Simulation summary

Crystal & Case & Theory & Remark & Quadrupole coupling C_Q of ¹¹⁵In [MHz] & Field-gradient asymmetry η \\
\hline
InGaZnO4 quenched into the amorphous state at 3 K ps⁻¹ & In atom (neighbours O at 2.09, 2.13, 2.15, 2.24, 2.25 and 2.26 Å; nearest metal Ga at 2.89 Å; 2.22 Å from the defect) at an O vacancy (charge +2; the missing O was bonded to 3 In; nearest metals In at 2.2 Å, In at 2.3 Å, In at 2.4 Å, Zn at 2.8 Å and Ga at 3.4 Å) & HSE06 on r2SCAN geometries & such values missed their lab check, which had only other elements; a learned potential made the glass; includes a lasting rearrangement of the glass; the sign means little, as η is near 1 & -207 & 0.91 \\